Simulation summary

compound; space group; system; functional; remark; result; measured
ordered In0.5Ga0.5Sb; P3m1, No. 156; -; PET-MAD-S 1.6 (machine-learned potential); -; formation energy per atom -0.2 eV per atom; -
ordered Mg0.5Zn0.5Se(11-20) surface; P3m1, No. 156; 4.1 Å film; PBEsol; -; computed lowest direct band-gap energy E_dir 2.913 eV; -
Al3In2GaN6; P1; -; MACE-MPA-0 (machine-learned potential); -; volume 12 Å^3/atom; -
t-ZrO2; -; -; PBE0@PBE; -; computed lowest direct band-gap energy E_dir 6.915 eV; ZrO2 (tetragonal, P42/nmc): smallest direct gap 5.87 eV (film, nanostructure, 5 nm layers in Al2O3 nanolaminate, Al2O3 absorption subtracted, optical transmission and reflection)
Hf2InN3 (hafnium indium nitride); Immm, No. 71; -; PBEsol; -; "density 11.98 g cm⁻³; nearest-neighbor distance averaged over all atoms 2.261 Å; unit-cell parameter a 3.193 Å; lattice parameter b 4.531 Å; lattice parameter c 9.845 Å; mean nearest-neighbour (NN) distance of hafnium for a coordination number of 6 2.273 Å"; -
BaPbSn2O6; I-42m; (100) surface, 11.7 Å film; PBEsol; -; E_vac − E_CBM 5.0 eV; -
TaNbMoP3; R3; Te substituting for P, 1 in 12; revPBE; -; density of states within about 0.4 eV of the Fermi energy 0.420 states/eV per atom; -
HfZrO4; Pmmn; (010) surface, 7.2 Å film; r²SCAN; -; E_vac − E_CBM 2.2 eV; -
corundum-type In2O3; R-3c; neutral In vacancy, 30-atom cell, O-rich; PBE; -; E_f 4.5 eV; -
PdNiGe2; Pmn21; (010) surface, 11.2 Å film; MACE-MPA-0 (machine-learned potential); -; surface energy σ 1.2 J m-2; -
AlB5N5As; P1; -; PBE+D3(BJ); doubtful: it relaxed to a cell whose proportions differ from the given one's by over 8%; volume 12 Å^3/atom; -
ordered PbS0.5Se0.5(11-20) surface; R-3m, No. 166; 8.5 Å film; revPBE; -; valence band maximum below the vacuum level 4.5 eV; -